Simulation summary

According to r²SCAN+rVV10, Cs2HgO2(110) with a ZnSe(110) overlayer has a work of separation of 0.52 J m⁻², a shortest interatomic distance across the interface of 1.94 Å and an interface dipole of 2.56 eV.

According to r2SCAN, ZrB2 deposited on 4H-SiC(000-1) has an interfacial energy per unit area (γ_int) of 1.42 J m⁻².

At the r2SCAN level, HfNi2Si2 deposited on CdZnTe2(001) shows an interfacial energy per unit area (γ_int) of 1.28 J m⁻².

According to r²SCAN with HSE06 band edges, RuO2 deposited on GaN(000-1) (remark: this method failed its lab check) has a barrier height ΦBn of 1.79 eV and a barrier height ΦBp of 1.36 eV.